formula; space group; system; method; remark; result
Pd in place of one Rh atom 2.3 Å below the Al/Rh-terminated RhAl(110) surface; -; -; rev-vdW-DF2; -; "perpendicular height of palladium measured from the outermost atoms of the clean surface -2.24 angstrom; off-site displacement of Pd 0.01 angstrom; minimum Pd–Al interatomic distance 2.58 angstrom; minimum Pd–Rh interatomic distance 2.93 angstrom; Bader effective charge of Pd -1.38 e; maximal displacement magnitude among host atoms 0.09 angstrom"
monoclinic hafnium(IV) oxide; #14; W_Hf–v_O, charge 0, spin 1, on the O site with 4 Hf at a mean 2.20 Å, about C1 symmetry, nucleus: O with 2 Hf at 2.04 to 2.10 Å and 1 W at 2.06 Å, 2.06 Å from the atom with the most spin; r²SCAN on HSE06 geometries; -; "¹⁷O nuclear quadrupole coupling e²Qq/h -2.51 MHz; site spin magnetisation (Voronoi-cell integration) 0.097 electrons"
quartz (silicon(IV) oxide); #154; Ge_Si–S_O, charge +1, spin 1/2, about C1 symmetry, nucleus: O with 2 Si at 1.62 to 1.63 Å, 3.04 Å from the atom with the most spin; r²SCAN on HSE06 geometries; -; "¹⁷O nuclear quadrupole coupling e²Qq/h -4.97 MHz; site spin magnetisation (Voronoi-cell integration) 0.037 electrons"
amorphous InGaO_x (In/Ga = 1/5); -; Ga atom (bonded to 5 O at 1.89 to 2.07 Å), pristine, quenched model 7; r²SCAN with semicore states; "such values missed their lab check; a learned potential made the glass; the sign means little, as η is near 1"; ⁷¹Ga quadrupolar coupling constant C_Q -11.8 MHz